Computed values

At the GGA-PBEsol level, In$_{3}$AlP$_{3}$Sb [Pm, no. 6] (+2.4% [100] uniaxial strain) shows a minimum optical phonon frequency ω$_{min}$ at the Γ point (imaginary modes negative) of 42.99 cm⁻¹.
At the SevenNet-0 (machine-learned potential) level, L12 CrPd3 [Pm-3m] (+6.75% shear strain between [110] and [001]) (remark: not the ground state) shows a minimum optical phonon frequency ω$_{min}$ at the Γ point (imaginary modes negative) of 35.71 cm⁻¹.
At the PET-OMAD-S (machine-learned potential) level, VMo$_{3}$Ta$_{2}$C$_{3}$ [P3m1, no. 156] shows a minimum optical phonon frequency ω$_{min}$ at the Γ point (imaginary modes negative) of 49.21 cm⁻¹.
At the MACE-MPA-0 (machine-learned potential) level, MgNa$_{2}$SiTe$_{4}$ [I$\bar{4}$2m, no. 121] (using the Na$_{2}$MgSiSe$_{4}$ cell parameters) shows a minimum optical phonon frequency ω$_{min}$ at the Γ point (imaginary modes negative) of 53.95 cm⁻¹.
According to r²SCAN, MoHgO$_{4}$ [C2/c, no. 15] (+2.4% isotropic strain within the (100) plane) has a minimum optical phonon frequency ω$_{min}$ at the Γ point (imaginary modes negative) of 60.32 cm⁻¹, a mean electronic dielectric constant ε$_{∞}$ of 4.787 and a n$_{avg}$ (long-wavelength limit, mean over directions) of 2.188.
According to rVV10, Mo$_{2}$SeTe$_{3}$ [Pm, no. 6] (-1.5% [100] uniaxial strain) has a minimum optical phonon frequency ω$_{min}$ at the Γ point (imaginary modes negative) of 94.17 cm⁻¹.
At the MACE-MPA-0 (machine-learned potential) level, GaPtZr [P6$_{3}$/mmc, no. 194] shows a minimum optical phonon frequency ω$_{min}$ at the Γ point (imaginary modes negative) of -56.78 cm⁻¹.
At the HSE level, ZnPt$_{6}$Mg [Fm$\bar{3}$m, no. 225] shows a minimum optical phonon frequency ω$_{min}$ at the Γ point (imaginary modes negative) of 71.21 cm⁻¹.
At the GGA-PBEsol level, ScAcF$_{6}$ [R$\bar{3}$m, no. 166] (P = 8 GPa) shows a minimum optical phonon frequency ω$_{min}$ at the Γ point (imaginary modes negative) of -116.3 cm⁻¹, a mean electronic dielectric constant ε$_{∞}$ of 2.820, a n$_{avg}$ (long-wavelength limit, mean over directions) of 1.679 and a double refraction (n$_{e}$ − n$_{o}$) of 0.037.
At the r²SCAN level, Hg$_{4}$MgS$_{4}$Se [R3m, no. 160] (-1.6% isotropic strain within the (0001) plane) shows a minimum optical phonon frequency ω$_{min}$ at the Γ point (imaginary modes negative) of 17.83 cm⁻¹.
According to GGA-PBEsol, Nb$_{2}$Ta$_{2}$AsP$_{3}$ [Pmm2, no. 25] has a minimum optical phonon frequency ω$_{min}$ at the Γ point (imaginary modes negative) of 78.22 cm⁻¹.
At the r²SCAN level, Ga$_{3}$P$_{2}$As [I$\bar{4}$m2, no. 119] (-1% isotropic strain within the (001) plane) shows a minimum optical phonon frequency ω$_{min}$ at the Γ point (imaginary modes negative) of 87.92 cm⁻¹.